Simulation summary

formula; space group; system; method; result
ordered CuIn0.5Al0.5S2; No. 82; -; PBEsol, with HSE06's band energies; "acoustic-phonon resistivity share ρac/ρ for electrons (nearest 5%) 5 %; electron momentum scattering time 78 fs; μe (best axis, full e–ph matrix elements) 620 cm²/(V s); magnitude of the Seebeck coefficient at an electron concentration of 10¹⁸ cm⁻³ in that model 260 μV/K; DOS effective mass m*d of electrons with HSE06 band energies 0.22 m₀; μe ⊥ c (tetragonal, trigonal or hexagonal) 620 cm²/(V s)"
Ag2InAlSe4; I-4; -; PBEsol, with HSE06's band energies; "acoustic-phonon resistivity share ρac/ρ for electrons (nearest 5%) 5 %; electron momentum scattering time 72 fs; μe (best axis, full e–ph matrix elements) 850 cm²/(V s); magnitude of the Seebeck coefficient at an electron concentration of 10¹⁸ cm⁻³ in that model 230 μV/K; DOS effective mass m*d of electrons with HSE06 band energies 0.14 m₀; μe ⊥ c (tetragonal, trigonal or hexagonal) 820 cm²/(V s)"
molybdenum sulfide selenide (MoSeS); No. 164; -; PBEsol, with HSE06's band energies; "acoustic-phonon resistivity share ρac/ρ for electrons (nearest 5%) 15 %; electron momentum scattering time 32 fs; μe (best axis, full e–ph matrix elements) 100 cm²/(V s); magnitude of the Seebeck coefficient at an electron concentration of 10¹⁸ cm⁻³ in that model 590 μV/K; DOS effective mass m*d of electrons with HSE06 band energies 3.38 m₀; electron mobility μe parallel to the basal plane 100 cm²/(V s)"
InGaO3 II; -; -; PBEsol, with HSE06's band energies; "acoustic-phonon resistivity share ρac/ρ for electrons (nearest 5%) 0.00 %; electron momentum scattering time 50 fs; μe (best axis, full e–ph matrix elements) 380 cm²/(V s); magnitude of the Seebeck coefficient at an electron concentration of 10¹⁸ cm⁻³ in that model 260 μV/K; DOS effective mass m*d of electrons with HSE06 band energies 0.24 m₀; μe ⊥ c (tetragonal, trigonal or hexagonal) 380 cm²/(V s)"
MgBeSe2; No. 122; -; PBEsol, with HSE06's band energies; "acoustic-phonon resistivity share ρac/ρ for electrons (nearest 5%) 5 %; electron momentum scattering time 44 fs; μe (best axis, full e–ph matrix elements) 220 cm²/(V s); magnitude of the Seebeck coefficient at an electron concentration of 10¹⁸ cm⁻³ in that model 320 μV/K; DOS effective mass m*d of electrons with HSE06 band energies 0.38 m₀; μe ⊥ c (tetragonal, trigonal or hexagonal) 220 cm²/(V s)"
ZrCuSiAs-type LaZnAsO; -; -; PBEsol, with HSE06's band energies; "acoustic-phonon resistivity share ρac/ρ for electrons (nearest 5%) 10 %; electron momentum scattering time 26 fs; μe (best axis, full e–ph matrix elements) 240 cm²/(V s); magnitude of the Seebeck coefficient at an electron concentration of 10¹⁸ cm⁻³ in that model 310 μV/K; DOS effective mass m*d of electrons with HSE06 band energies 0.31 m₀; μe ⊥ c (tetragonal, trigonal or hexagonal) 240 cm²/(V s)"
CaMg5P4; No. 164; -; PBEsol, with HSE06's band energies; "acoustic-phonon resistivity share ρac/ρ for electrons (nearest 5%) 5 %; electron momentum scattering time 17 fs; μe (best axis, full e–ph matrix elements) 97 cm²/(V s); magnitude of the Seebeck coefficient at an electron concentration of 10¹⁸ cm⁻³ in that model 510 μV/K; DOS effective mass m*d of electrons with HSE06 band energies 1.96 m₀; acoustic-phonon share of the inverse hole mobility 1/μh (nearest 5%) 5 %"
ordered Cd0.5Zn0.5Te; No. 122; carriers: electrons; PBEsol, with HSE06's band energies; "acoustic-phonon resistivity share ρac/ρ for electrons (nearest 5%) 5 %; DOS effective mass m*d of electrons with HSE06 band energies 0.10 m₀"